Simulation summary

MACE-MPA-0+D3(BJ) (machine-learned potential) predicts that rhombohedral Bi2LaInO6 (R3) has an E_f of -2.06 eV per atom.